DFT results

DD-RSH-CAM gives interstitial Mo in wurtzite CdSe in P63mc (remark: a lower state may be missing; spin-orbit coupling matters here, and is left out; less sure for a partly filled d or f shell; this method missed its lab check) a transition level above valence band (+3/+2) of 0.99 eV, a transition level below conduction band (+3/+2) of 1.11 eV, a transition level above valence band (+2/+1) of 1.68 eV and a transition level below conduction band (+2/+1) of 0.43 eV. GGA-PBEsol gives wurtzite AlN with Gd on 33.3% of the cation sites ((0001) film at +3% biaxial strain, one quasi-random Al32Gd16N48 cell, uniform polarization reversal through the layered hexagonal structure) (remark: the same calculation in r2SCAN+rVV10 missed its lab check; real films switch at far lower fields) an intrinsic coercive field from the path's steepest slope (forward) of 20.1 MV/cm and an intrinsic coercive field from the path's steepest slope (backward) of 20.7 MV/cm. CCSD(T)//ωB97X-D3(BJ) predicts that the gas-phase dissociative electron attachment e⁻ + GeH2(py) → GeH(py)⁻ + H (py: pyridine) (remark: not checked against measurements) has a thermochemical threshold energy at 0 K of 2.19 eV. r²SCAN+rVV10 gives the band of the wag of NH2 bonded to Al (3 modes per cell) at the reacting site after the step N-H* + MoO2Cl2 → N-MoO2Cl* + HCl on AlN(101̄0) fully covered with Al–NH₂ and N–H groups (one adsorbate per top-layer Al or N) (slab model with a cell area of 0.9 nm²) (remark: not checked against measurements; the product may have lower forms; less sure, as it couples to atoms that were held) an infrared intensity (per cell, field normal to the surface) of 12 km/mol.